Simulation summary

Within LDA, In2HgSrGe in I4mm (-2.4% isotropic strain within the (110) plane) is found to have a DOS near E_F (about ±0.2 eV) of 0.304 states/eV per atom.

CdMg2O3 in P-3m1 (+1.6% isotropic strain within the (10-10) plane) was studied in PBEsol, where its strain energy per atom equals 4.807 meV atom⁻¹ and its mean in-plane normal stress in the tension-positive convention equals 4.691 GPa.

Within PET-OMat-S+D3(BJ) (machine-learned potential), scandium orthotantalate in C2/c ((001) plane strained biaxially by -3.6%, remaining dimensions unchanged) is found to have a lowest optical phonon frequency at Γ (imaginary shown as negative) of -26.74 cm-1.

Within GFN1-xTB (tight binding), h-BN in P63/mmc (+3% shear strain between [1-100] and [0001]) is found to have a lowest optical phonon frequency at Γ (imaginary shown as negative) of 11.18 cm-1.

Within PET-OMAD-S (machine-learned potential), ordered KMg0.5Cd0.5P in P-4m2 is found to have a Hill shear modulus of 20.67 GPa, a Young's modulus (Voigt–Reuss–Hill average) of 50.83 GPa, a c11 of 77.82 GPa, a c12 of 11.01 GPa, a c13 of 16.25 GPa and a c33 of 45.74 GPa.

ordered Mg0.25Hg0.25Zn0.25Cd0.25Te in Cm (-3% isotropic strain within the (010) plane) was studied in PBEsol+D3, where its volume per atom equals 31.5 Å^3/atom.

Zr5TiN6 in P4/mmm was studied in PBEsol, where its volume per atom equals 11.4 Å^3/atom.

ordered CuIn0.5Al0.5Se2 in I-4 (-0.75% isotropic strain within the (001) plane) was studied in HSE06, where its calculated bandgap energy equals 1.51 eV.

H6O2ICl in R3m (-1% isotropic strain within the (0001) plane) was studied in rVV10 (remark: without LO-TO splitting), where its maximum zone-center phonon frequency (no LO-TO splitting) equals 2902 cm-1.

Within PET-OMAD-S (machine-learned potential), AlCu2Ru in Pmmm is found to have an enthalpy of formation of -0.22 eV atom⁻¹.

MnP-type PdSi in Pnma (-2.4% uniaxial strain along [001]) was studied in PET-OMat-S (machine-learned potential), where its strain energy per atom equals 2.665 meV atom⁻¹ and its σ (uniaxial, tension positive) equals -2.349 GPa.

B2NP in I-42d (-1.2% isotropic strain within the (001) plane) was studied in SevenNet-l3i5 (machine-learned potential), where its volume per atom equals 8.4 Å^3/atom.